Calculated properties

crystal; case; method; remark; result
amorphous SiO2 with 4.1 OH per nm²; reaction O-H* + SiH2I2 → O-SiH2I* + HI, 1.45 nm² cell; HSE06-D3(BJ)//r2SCAN+rVV10; "r2SCAN+rVV10 missed its lab check on barriers; one patch of a glass that a learned potential made; the slab has a lower form"; "activation barrier (from the adsorbed state) 1.05 eV; transition-state energy (relative to the separated reactants) 0.09 eV"
clean Si(001)-2×1, strained by −1.5% in its plane; reaction GeH4(g) → GeH3* + H* (dissociative adsorption) at the two atoms of one dimer (bare Si and bare Si), 2.29 nm² cell; RPBE//r2SCAN+rVV10; r2SCAN+rVV10 missed its lab check on barriers; "activation barrier (from the adsorbed state) 0.38 eV; transition-state energy (relative to the separated reactants) 0.35 eV; reverse barrier 2.10 eV"